{"compound": "polar orthorhombic HfO2 (space group Pca2_1) with 6.25% of the cations replaced by Mg and 6.25% by Mo", "system": "stress-free, one Hf28Mg2Mo2O64 SQS, monodomain, 1 = long axis, 3 = polarization direction with fluorite as the nonpolar reference", "method": "DFT-HSE06", "remark": "not checked against measurements", "e33 piezoelectric coefficient [C/m2]": -1.73, "e31 piezoelectric coefficient [C/m2]": -3.24, "e32 piezoelectric coefficient [C/m2]": -1.85, "e15 piezoelectric coefficient [C/m2]": -0.52, "e24 piezoelectric coefficient [C/m2]": 0.53}
{"compound": "wurtzite AlN(0001) thin-film capacitor with its top and bottom Al(111) electrodes shorted together", "system": "8 cation planes thick, fcc Al strained to fit the film, abrupt single-domain model, polarized from bottom to top, with one N vacancy in the layer of cation plane 3 from the bottom, one per 58 Å², neutral cell, planes counted from the interface that the polarization points away from", "method": "r2SCAN+rVV10", "remark": "not checked against measurements; an electrode reconstructed", "local band energy relative to EF in cation plane 1, with the defect minus without [eV]": -0.50, "local band energy relative to EF in cation plane 2, with the defect minus without [eV]": -0.71, "local band energy relative to EF in cation plane 3, with the defect minus without [eV]": -1.00, "local band energy relative to EF in cation plane 4, with the defect minus without [eV]": -0.68, "local band energy relative to EF in cation plane 5, with the defect minus without [eV]": -0.51, "local band energy relative to EF in cation plane 6, with the defect minus without [eV]": -0.35}